DFT results

Pb2CdS3 (I4/mmm), +1.5% biaxial strain in the (110) plane, other dimensions held / DSH / calculated band gap: 1.06 eV
Ag$_2$ZnSiO$_4$ (Pc) / DD-PBE0 / calculated band gap: 2.56 eV
α-O (C2/m), started as C2/c / rVV10 / calculated band gap: 1.49 eV
NpAu$_2$Ge$_2$ (I4/mmm) / r2SCAN (remark: not the ground state) / calculated band gap: 0.00 eV